Simulation summary

Within r2SCAN+rVV10 with HSE06 band edges, a tellurium-on-zinc antisite defect in Cd2ZnTe3 (Cc) (in the growth that favours it most) is found to have a defect formation enthalpy with the Fermi energy at midgap of 1.73 eV.
A sulfur-site vacancy in Cu2ZnSiTe2S2 (C2) (in the growth that favours it most) was studied in r2SCAN with HSE06 band edges, where its defect formation enthalpy with the Fermi energy at midgap equals 1.67 eV.
Within r2SCAN with HSE06 band edges, Sr on Mg's site in Sr2MgTeO6 (C2/m) (in the growth that favours it most) is found to have a defect formation enthalpy with the Fermi energy at midgap of 2.14 eV.
Within r2SCAN+rVV10 with HSE06 band edges, a bismuth-on-antimony antisite defect in BiSb7Te12 (C2/m) (site 8j at 0.15 0.38 0.19, in the growth that favours it most) is found to have a defect formation enthalpy with the Fermi energy at midgap of 0.00 eV.
Within r2SCAN+rVV10 with HSE06 band edges, a fluorine atom occupying a tellurium lattice site in TlAgTe (Pnma) (in the growth that favours it most) is found to have a defect formation enthalpy with the Fermi energy at midgap of 1.73 eV.
An interstitial hydrogen atom in MgHg2Se3 (Imm2) (in the growth that favours it most) was studied in r2SCAN+rVV10 with HSE06 band edges, where its defect formation enthalpy with the Fermi energy at midgap equals 0.95 eV.
P on Si's site in GeSiS3 (P21/c) (in the growth that favours it most) was studied in r2SCAN+rVV10 with HSE06 band edges, where its defect formation enthalpy with the Fermi energy at midgap equals 1.22 eV.
Within r2SCAN+rVV10 with HSE06 band edges, a terbium atom occupying a lanthanum lattice site in KLaS2 (potassium lanthanum sulfide) (R-3m) (in the growth that favours it most) is found to have a defect formation enthalpy with the Fermi energy at midgap of 0.14 eV.
A tellurium-site vacancy in BaYCuTe2Se (Cmcm) (in the growth that favours it most) was studied in r2SCAN+rVV10 with HSE06 band edges (remark: further charges may be stable), where its defect formation enthalpy with the Fermi energy at midgap equals 2.85 eV.
Within r2SCAN with HSE06 band edges, a vanadium atom occupying a calcium lattice site in olivine-type calcium thiosilicate (site 4c at 0.23 0.25 0.48, in the growth that favours it most) is found to have a defect formation enthalpy with the Fermi energy at midgap of 0.77 eV.
Within r2SCAN with HSE06 band edges, a nitrogen atom occupying a sulfur lattice site in sulvanite copper niobium sulfide (in the growth that favours it most) is found to have a defect formation enthalpy with the Fermi energy at midgap of 2.62 eV.
Within r2SCAN+rVV10 with HSE06 band edges, a bromine atom occupying a sulfur lattice site in Tl3SbS3 (R3m) (in the growth that favours it most) (remark: further charges may be stable) is found to have a defect formation enthalpy with the Fermi energy at midgap of 0.69 eV.
Within r2SCAN+rVV10 with HSE06 band edges, a fluorine atom occupying a tellurium lattice site in ZnBeTe2 (Pmn21) (site 2a at 0 0.1 0.38, in the growth that favours it most) is found to have a defect formation enthalpy with the Fermi energy at midgap of 2.28 eV.
A nitrogen atom occupying a sulfur lattice site in LaAg3P2S8 (C2/c) (site 8f at 0.14 0.25 0.31, in the growth that favours it most) was studied in r2SCAN with HSE06 band edges, where its defect formation enthalpy with the Fermi energy at midgap equals 1.66 eV.
A tin atom occupying an indium lattice site in ordered In0.5Al0.5N (Pmc21) (in equilibrium with the phases into which the crystal would decompose) was studied in r2SCAN with HSE06 band edges, where its defect formation enthalpy with the Fermi energy at midgap equals -0.37 eV.
A sulfur-site vacancy in HP2-silicon(IV) sulfide (P21/c) (site 4e at 0.41 0.14 0.58, in the growth that favours it most) was studied in r2SCAN with HSE06 band edges, where its defect formation enthalpy with the Fermi energy at midgap equals 1.42 eV.
Within r2SCAN+rVV10 with HSE06 band edges, an aluminum atom occupying a germanium lattice site in α-germanium(II) sulfide (in the growth that favours it most) is found to have a defect formation enthalpy with the Fermi energy at midgap of 1.74 eV.
Cd vacancy in Cd2GeP4 (Pnma) (in the growth that favours it most) was studied in r2SCAN with HSE06 band edges (remark: further charges may be stable), where its defect formation enthalpy with the Fermi energy at midgap equals 0.89 eV.
Within r2SCAN+rVV10 with HSE06 band edges, I on Te's site in BiGeTe3 (P-31m) (in the growth that favours it most) is found to have a defect formation enthalpy with the Fermi energy at midgap of 1.09 eV.
A calcium atom occupying a potassium lattice site in B1 potassium hydride (in equilibrium with the phases into which the crystal would decompose) was studied in r2SCAN with HSE06 band edges, where its defect formation enthalpy with the Fermi energy at midgap equals -0.44 eV.
Within r2SCAN with HSE06 band edges, a silicon interstitial in Bi2Si3O9 (P63/m) (in the growth that favours it most) is found to have a defect formation enthalpy with the Fermi energy at midgap of 5.69 eV.
Within r2SCAN with HSE06 band edges, La on Sr's site in Sr2NbN3 (C2/c) (site 8f at 0.23 0.12 0.42, in the growth that favours it most) is found to have a defect formation enthalpy with the Fermi energy at midgap of -0.73 eV.
A magnesium-on-zinc antisite defect in ordered Mg0.125Zn0.875Se (F-43m) (site 4b at 0.5 0.5 0.5, in the growth that favours it most) was studied in r2SCAN with HSE06 band edges, where its defect formation enthalpy with the Fermi energy at midgap equals 0.04 eV.
Within r2SCAN with HSE06 band edges, a phosphorus-on-silicon antisite defect in cadmium silicon diphosphide chalcopyrite (in the growth that favours it most) is found to have a defect formation enthalpy with the Fermi energy at midgap of 0.75 eV.